Computed values

We ran r2SCAN on HSE06 geometries on the N_O-F_O complex in zircon-type HfSiO₄ (charge -1, spin 1/2, about Cs symmetry, nucleus: O with 1 Si at 1.66 Å and 2 Hf at 2.14 Å, 2.7 Å from the atom with the most spin) (remark: this charge is never the stable one) and found that its e²qQ/h for ¹⁷O is -2.45 MHz and its net unpaired spin inside the atomic Voronoi polyhedron is 0.084 electrons.
When a Sc_Al center in normal spinel MgAl₂O₄ (in the growth that favours it most, with chemical potentials relative to the elements of -1.42 eV for Sc and -0.18 eV for Al) is calculated with r2SCAN with HSE06 band edges (remark: not checked against measurements), the defect formation energy at the valence band maximum (q = 0) is 0.67 eV, the defect formation energy at the valence band maximum (q = -1) is 8.01 eV and the ΔH_f (E_F = E_VBM + E_g/2) is 0.67 eV.
When a suspended (0001)-oriented film, 0.71 nm in thickness, of WC (P-6m2) (5 atomic layers, both faces W-terminated, with 6.8 Cl atoms/nm² adsorbed in an ordered layer on the top face, 300 K, current along [11-20]) is calculated with RPBE on rescaled r2SCAN geometries (remark: not checked against measurements; the adsorbed atoms are so close that they probably repel and overlap), the ballistic electrical conductance per unit transverse length is 5.09 G₀/nm, the ballistic conductance per unit area is 0.551 ×10¹⁵ S/m², the ratio of ballistic conductance per cross-sectional area to that of the bulk is 2.00, the conductivity ratio σ/σ_bulk assuming equal, constant relaxation times is 1.31 and the ballistic conductance normalized to the clean-film value in the same crystallographic direction is 0.974.
We ran r2SCAN+rVV10//rev-vdW-DF2 on the reaction HCOOH* + F* → HCOO* + HF* on Pt(111) (remark: the same calculation in rev-vdW-DF2 missed its lab check; a lower minimum lies just before the saddle; the top lies below the separated reactants or products) and found that its activation barrier from reactants adsorbed at infinite separation is -0.33 eV.
We ran HSE06 on r2SCAN geometries on an O atom (bonded to 2 In and 1 Ga; 3.10 Å from the defect) at interstitial H (charge -1; as H on metal; nearest metals In at 1.8 Å, Ga at 2.3 Å, In at 2.9 Å, In at 2.9 Å and In at 3.7 Å) in amorphous oxide with a metal composition of In:Ga:Zn = 10:1:1 (remark: such values missed their lab check; a learned potential made the glass; usually not the lowest form at this charge) and found that its ¹⁷O quadrupolar coupling constant C_Q is 5.43 MHz.
When indium substituting for aluminum at the (211) twin boundary in θ-CuAl₂ (one solute atom per 0.74 nm²) is calculated with DFT-r2SCAN (remark: not checked against measurements), the Rice-Wang change in work of separation per solute atom, solute left in its as-cleaved position (negative if embrittling) is -0.34 eV, the solute-induced change in work of separation, without solute migration to a more stable surface site is -0.07 J/m2 and the surface segregation energy from a substitutional site in bulk CuAl₂, solute left at its as-cleaved site (negative if bound) is -0.55 eV.
We ran DFT-r2SCAN on Sn on Hf's site next to Ta on Hf's site in monoclinic HfO2 (P21/c) (net spin 1 μB at charge -2 and 2 μB at charge -3) (remark: the pair isn't bound at some charges; one charge would lose its carrier to a band; from an extrapolated curve; such barriers missed their lab check, and real ones can be far lower) and found that its ΔE_b for e⁻ capture (Marcus), initial charge state -2 is 0.25 eV.
When the gas-phase ligand exchange TiCpCl3 + SiH3N(CH3)2 → Ti(N(CH3)2)CpCl2 + SiH3Cl is calculated with PBE0-D3(BJ)//ωB97X-D3(BJ) (remark: not checked against measurements), the ΔH_rxn at 298 K is 2.8 kJ/mol.
When the Oᵢ-Zr_In complex in bixbyite In₂O₃ (Ia-3) (in its lowest form at each charge) is calculated with DD-r2SCAN (remark: the pair may not be bound; the supercell may bias an open shell's anisotropy; not checked against measurements), the biaxial strain coefficient of the defect formation energy ((001) plane, tensile positive), lowest value over all orientations, charge state +2, Fermi energy at the valence-band edge is -137 meV/%, the maximum dE_f/dε over defect orientations for biaxial tensile strain in the (001) plane, q = +2, E_F at the VBM is -83 meV/%, the strain sensitivity of the defect formation energy under [110] uniaxial tensile stress, signed minimum over orientations (q = +2, Fermi level at VBM) is -75 meV/% and the max ∂E_form/∂ε for [110] uniaxial stress, tension positive, maximum taken over orientations, charge state q = +2, ε_F = VBM is -16 meV/%.
We ran LAK on r2SCAN geometries on a Ga atom (neighbours O at 1.89, 1.89 and 1.91 Å; H at 1.56 Å; nearest metal Ga at 2.78 Å; 1.56 Å from the defect) at an O vacancy holding one H (charge 0; as H on metal; the missing O was bonded to 1 Ga and 2 Zn; nearest metals Ga at 1.7 Å, Zn at 2.8 Å, Zn at 2.8 Å, In at 3.0 Å and In at 3.6 Å) in amorphous InGaZnO4 of low density (4.75 g/cm³) (remark: a learned potential made the glass; this form is never the stable one in HSE06) and found that its integrated s spin density within the atom's PAW sphere is 0.001 electrons, its p-projected spin density integrated over the atomic PAW sphere is 0.003 electrons and its local d spin magnetization in the PAW sphere is 0.001 electrons.
We ran r2SCAN on r2SCAN+rVV10 geometries on an unsupported (111) nanosheet comprising 6 cationic layers of orthorhombic Pca21-Hf₀.₅Zr₀.₅O₂ (polar axis c, Hf and Zr in alternate planes, with 1 × (OH⁻ added on the positive face and H⁺ added on the negative face), doped with 2 Y for Hf and 1 O vacancy per 45 Å² cell, dopants in the outermost cation layer at the polarization's positive face) (remark: not checked against measurements; includes a lasting rearrangement of the host; sensitive to the arrangement of H) and found that its doping-induced change in the vacuum level difference (positive polar surface minus negative polar surface) is -0.91 eV.
When the reaction GaCH3(g) → GaCH3* (adsorption of a growth species) on AlSb(110) surface without adsorbates (1.61 nm² cell) is calculated with HSE06-D3(BJ)//r2SCAN+rVV10 (remark: not checked against measurements), the adsorption energy E_ads (negative if bound) is -1.89 eV.
We ran DFT-HSE06 on C on Si's site near the interface of SiO2 on the polar faces of 4H-SiC (5.2 Å into the amorphous SiO2 from interface 2, the C face, (000-1), of 4H-SiC against SiO2, at a site bonded to 4 O, Fermi level at the VBM of 4H-SiC, against graphite and Si) (remark: one site in one model; not checked against measurements) and found that its formation energy (q = +1) is 7.82 eV, its formation energy (q = 0) is 7.54 eV and its formation energy (q = -1) is 12.93 eV.
We ran DFT-HSE06 on the P_Si-La_Zr complex in zircon (ZrSiO₄) (in its lowest form at each charge) (remark: the supercell may bias an open shell's anisotropy; not checked against measurements) and found that its variation in defect formation energy with Fermi level at the top of the valence band, charge state +1, isotropic volume change of -1.5% is 350 meV, its variation in defect formation energy with Fermi level at the top of the valence band, charge state +1, isotropic volume change of +1.5% is -346 meV, its change in defect formation energy at -2% biaxial strain in the (001) plane for charge state +1, with the Fermi level at the VBM is 646 meV, its change in defect formation energy at +2% biaxial strain in the (001) plane for charge state +1, with the Fermi level at the VBM is -586 meV, its change in defect formation energy at -1% strain under uniaxial stress along [100] for charge state +1, most favorable orientation, Fermi level at the VBM is 134 meV and its change in defect formation energy at +1% strain under uniaxial stress along [100] for charge state +1, most favorable orientation, Fermi level at the VBM is -166 meV.
We ran DFT-r2SCAN on the Nᵢ-Nᵢ complex in hexagonal GaN (charge +1, C1 symmetry, local vibrational mode: the 7th highest of 7, in a phonon gap) (remark: its lab check passed, but had no case like this) and found that its harmonic vibrational wavenumber is 357 1/cm and its harmonic vibrational wavenumber after double ¹⁴N → ¹⁵N substitution of the defect's two N atoms is 353 1/cm.
When an O atom (bonded to 3 Ga at 1.82 to 1.92 Å) in amorphous oxide with a metal composition of In:Ga:Zn = 1:4:1 (defect-free, quenched sample 4) is calculated with r2SCAN with semicore states (remark: such values missed their lab check; a learned potential made the glass), the ¹⁷O quadrupolar coupling constant C_Q is 5.36 MHz.
When a wurtzite-type Ga₀.₆₇Sc₀.₃₃N(0001) capacitor with Ta-terminated TaC(111) electrodes at zero bias (8 cation planes thick, ordered alloy with zigzag chains of the rarer cation, rock-salt TaC strained to fit the film, abrupt single-domain model, at the interface that the polarization points away from) is calculated with r2SCAN+rVV10 (remark: not checked against measurements), the 2D density of N(film)···Ta(electrode) close contacts is 10.6 per nm², the shortest distance from a film nitrogen atom to an electrode tantalum atom is 2.07 Å, the avg. contact length, film N to electrode Ta is 2.09 Å, the 2D density of Sc(film)···Ta(electrode) close contacts is 10.6 per nm², the shortest distance from a film scandium atom to an electrode tantalum atom is 3.16 Å and the avg. contact length, film Sc to electrode Ta is 3.16 Å.
We ran PBEsol on HSE06 geometries on the Ga_Hf-Al_Hf complex in HfZrO₄ (Pc) (polar orthorhombic phase, Hf and Zr in alternate (001) planes, charge -1, spin 1/2, about C1 symmetry, nucleus: Ga with 4 O at 1.90 to 1.96 Å, part of the defect, 2.76 Å from the atom with the most spin) (remark: this charge is never the stable one; the isotropic part lacks core polarization) and found that its gallium-69 contact hyperfine constant is -11.8 MHz and its ⁶⁹Ga anisotropic hyperfine parameter b (A∥ = a + 2b) is 0.42 MHz.
When a loss peak (mostly the O-H stretch of weakly hydrogen-bonded OH bonded to Si; the higher in wavenumber of 2 such) in the infrared difference spectrum (after less before, reacting groups only, field normal to the surface, 20 cm-1 line width) of the step O-H* + MoCl5 → O-MoCl4* + HCl on α-cristobalite SiO2(101) with 4.9 single silanols per nm² (1.6 nm² cell) is calculated with r2SCAN+rVV10 (remark: such values missed their lab check in r2SCAN+rVV10; the product may have lower forms), the ω_harm is 3772 1/cm.
We ran DFT-HSE06 on an Ir_Ti center in rutile (TiO₂) (net spin 2 μB at charge +3 and 3 μB at charge +2) (remark: the spin is unsure; depends on the cell's size; such values missed their lab check) and found that its lattice relaxation energy in charge state +3, starting from the relaxed structure of charge state +2 is 0.61 eV, its Huang–Rhys factor on the q = +3 potential energy surface, starting from the q = +2 structure is 11, its 1D effective phonon energy ħΩ, charge +3, +3/+2 CCD is 43 meV, its lattice relaxation energy in charge state +2, starting from the relaxed structure of charge state +3 is 0.63 eV, its Huang–Rhys factor on the q = +2 potential energy surface, starting from the q = +3 structure is 11 and its 1D effective phonon energy ħΩ, charge +2, +3/+2 CCD is 44 meV.
We ran ωB97M-V/SMD//B3LYP-D4 on the wet-etch step in which HF and H₃O⁺ in water jointly break the Si-N bond of the SiCN cluster model SiF₃-N(CH₃)SiH₃ (3 further explicit waters, etchant at 1 mol/L, its parts already together, associative path) (remark: this method missed its lab check; the change with temperature is unreliable; rough, as its top isn't a saddle; ωB97M-V's Si-N barriers are far below those from measured etch rates) and found that its ΔG‡(80 °C, largest rise from reactants or any earlier minimum, incl. off-path) is 59.8 kJ/mol and its log10 of the pseudo-first-order Eyring rate constant per bond in s⁻¹ at 80 °C and 1 mol/L preassociated etchant is 4.0.
We ran r2SCAN molecular dynamics on the recoil ejection of AlF from the surface of fluorinated α-Al2O3(0001), with 15.3 bridging F per nm², then modified (O replaced by 2 F: 2.9 per nm²) (kick along the outward normal to the group AlF as a whole, which has 5 Al-F bonds to the surface and whose Al lies 1.35 Å below the highest atom, 1.37 nm² cell at 0 K, one trajectory after a recoil of 6.767 eV) (remark: may be off, as the trajectory didn't conserve energy well) and found that its potential energy gained by the system at time 164.28 fs is 4.26 eV and its potential energy gained by the system at time 221.28 fs is 4.68 eV.
When N_O point defect close to the interface of amorphous HfO₂ on amorphous InGa₃Zn₂O₈ (2.3 Å into the amorphous InGa3Zn2O8 from interface 1) is calculated with DFT-HSE06 (remark: one site in one model; includes a wider rearrangement of the stack; its depth differs with its charge; this method missed its lab check), the E_t − E_v (+5/+4), a-InGa₃Zn₂O₈ is 1.00 eV.
When Al–P bond scission in AlCl₂(H₂O)-PH₂, a molecular model of AlP, via acidic hydrolysis with H₃O⁺ in water (3 further explicit waters, etchant at 1 mol/L, hydrolysis) is calculated with DLPNO-CCSD(T)/CBS//B3LYP-D4 plus ωB97M-V/SMD solvation (remark: this method missed its lab check; includes the metal's uptake of water; the metal may hold too few waters), the Gibbs free energy of the reactant complex relative to the separated reactants at 25 °C is 22.7 kJ/mol, the Gibbs free energy of the first transition state (H transfer) relative to the separated reactants at 25 °C is 46.8 kJ/mol, the relative Gibbs free energy of the intermediate at 25 °C (bond not yet cleaved, nothing new on the metal centre apart from water, separated reactants = 0) is -69.3 kJ/mol and the relative free energy of the product complex (PC) at 25 °C, with the sum of the isolated reactants set to zero is -95.9 kJ/mol.